Simulation summary

formula & symmetry & case & functional & minimum effective mass of holes over all directions (HSE06 w/o SOC) [m_e] & HSE06 hole effective mass along the heaviest direction without SOC [m_e] & assured valence-band density of states effective mass at the HSE06 level without spin–orbit interaction [m_e] & valence-band N$_v$*K* (HSE06 hybrid functional, w/o SOC) & assured HSE06 complexity factor for holes without spin-orbit coupling & smallest direct gap between the top valence band and the next lower band near the valence band maximum (HSE06, no spin-orbit coupling) [eV] \\
\hline
LiMg2Sc2AsS4 & C2/m & carriers: holes & HSE06 & 0.19 & 5.01 & 0.86 & 2.7 & 2.7 & 0.92 \\